crystal	symmetry	method	remark	result	experimental value
Hg1 Mg1 O2	C2/c	DFT-r2SCAN	-	electronic permittivity 4.85; ionic permittivity 5.11; refractive index 2.20; birefringence 0.300; reflectance below the gap 0.141; electronic polarisability 6.99 Å³ per formula unit	-
Ba3 O9 Ta2 V1	P-3m1	DFT-HSE06	-	electronic permittivity 5.06; refractive index 2.25; birefringence 0.000; reflectance below the gap 0.148; electronic polarisability 28.3 Å³ per formula unit	-
Ag2 Ba1 F2 S2 Sr1	P4mm	DFT-r2SCAN	-	electronic permittivity 4.70; ionic permittivity 12.8; refractive index 2.17; birefringence 0.234; reflectance below the gap 0.136; electronic polarisability 21.1 Å³ per formula unit	-
Cu1 F6 Ir1	P-1	PBEsol+U	-	electronic permittivity 3.66; ionic permittivity 2.76; refractive index 1.91; birefringence 0.197; reflectance below the gap 0.098; electronic polarisability 11.2 Å³ per formula unit	-
Ba2 Ir1 O6 Sr1	Fm-3m	DFT-HSE06	-	electronic permittivity 4.73; refractive index 2.17; birefringence 0.000; reflectance below the gap 0.137; electronic polarisability 20.8 Å³ per formula unit	-
B1 Fe1 H2 O10 P2 Sr1	C2/c	DFT-HSE06	-	electronic permittivity 2.92; refractive index 1.71; birefringence 0.039; reflectance below the gap 0.069; electronic polarisability 16.8 Å³ per formula unit	-
Ti2VO6	P42/mnm	r²SCAN+U and HSE06	has imaginary modes	electronic permittivity 6.53; refractive index 2.55; birefringence 0.108; reflectance below the gap 0.191; electronic polarisability 14.3 Å³ per formula unit; highest polar longitudinal frequency 856 cm-1	-
F8 Ge1 Zn2	C2/m	DFT-r2SCAN	-	electronic permittivity 2.34; ionic permittivity 7.04; refractive index 1.53; birefringence 0.015; reflectance below the gap 0.044; electronic polarisability 9.22 Å³ per formula unit	-
magnesium tellurite	Pnma	DFT-HSE06	-	electronic permittivity 4.15; refractive index 2.04; birefringence 0.182; reflectance below the gap 0.116; electronic polarisability 7.41 Å³ per formula unit	-
thallium manganese trichloride	Pnma	DFT-HSE06	-	electronic permittivity 3.70; refractive index 1.92; birefringence 0.010; reflectance below the gap 0.100; electronic polarisability 14.3 Å³ per formula unit	TlMnCl3 (G0, cubic perovskite, Pm-3m): refractive index = 1.9459 (at 577 nm, 337 K)
Na2 Pt1 S2	Cmc21	DFT-r2SCAN	-	electronic permittivity 5.69; ionic permittivity 4.84; refractive index 2.38; birefringence 0.812; reflectance below the gap 0.167; electronic polarisability 14.6 Å³ per formula unit	-
Ag1 Bi1 Cl2 S1	Cmcm	DFT-HSE06	-	electronic permittivity 5.88; refractive index 2.42; birefringence 0.267; reflectance below the gap 0.173; electronic polarisability 18.0 Å³ per formula unit	-
Ba3 O9 Sc2 W1	P-3m1	DFT-HSE06	-	electronic permittivity 4.29; refractive index 2.07; birefringence 0.012; reflectance below the gap 0.122; electronic polarisability 26.2 Å³ per formula unit	-
Ca5 Co2 O12 Sc2	C2	r²SCAN+U and HSE06	-	electronic permittivity 4.31; ionic permittivity 9.31; refractive index 2.08; birefringence 0.275; reflectance below the gap 0.122; electronic polarisability 32.0 Å³ per formula unit	-
SrVOF5	Pbcm	DFT-r2SCAN	-	electronic permittivity 2.56; refractive index 1.60; birefringence 0.010; reflectance below the gap 0.053; electronic polarisability 8.78 Å³ per formula unit; highest polar longitudinal frequency 1101 cm-1	-
F6 K2 Na1 Ni1	I4/mmm	r²SCAN+U and HSE06	-	electronic permittivity 2.18; ionic permittivity 3.99; refractive index 1.48; birefringence 0.026; reflectance below the gap 0.037; electronic polarisability 9.15 Å³ per formula unit	-
Cl1 Eu1 O3 Se1	Pnma	r²SCAN and HSE06	-	electronic permittivity 3.15; ionic permittivity 5.75; refractive index 1.78; birefringence 0.117; reflectance below the gap 0.078; electronic polarisability 11.6 Å³ per formula unit	-
Ba1 Cu3 O4	Cmmm	PBEsol+U	-	electronic permittivity 6.85; ionic permittivity 5.40; refractive index 2.62; birefringence 1.127; reflectance below the gap 0.200; electronic polarisability 18.6 Å³ per formula unit	-
yttrium disulfide	P21/c	DFT-r2SCAN	-	electronic permittivity 8.62; ionic permittivity 12.4; refractive index 2.94; birefringence 0.514; reflectance below the gap 0.242; electronic polarisability 10.4 Å³ per formula unit	-
zeolite Li-ABW (LiAlSiO4·H2O)	-	DFT-HSE06	-	electronic permittivity 2.28; refractive index 1.51; birefringence 0.030; reflectance below the gap 0.041; electronic polarisability 7.55 Å³ per formula unit	-
PrOBr	P4/nmm	DFT-HSE06	-	electronic permittivity 4.13; refractive index 2.03; birefringence 0.086; reflectance below the gap 0.116; electronic polarisability 7.90 Å³ per formula unit	-
O7 Sn1 Sr1 Ta2	I-4m2	DFT-HSE06	-	electronic permittivity 4.66; refractive index 2.16; birefringence 0.047; reflectance below the gap 0.134; electronic polarisability 21.4 Å³ per formula unit	-
Mg1 S1 Se1 Zn1	P3m1	DFT-r2SCAN	-	electronic permittivity 4.92; ionic permittivity 2.93; refractive index 2.22; birefringence 0.051; reflectance below the gap 0.143; electronic polarisability 12.3 Å³ per formula unit	-
Bi2 Ca2 O5	P-1	DFT-HSE06	-	electronic permittivity 4.23; refractive index 2.06; birefringence 0.118; reflectance below the gap 0.119; electronic polarisability 18.5 Å³ per formula unit	-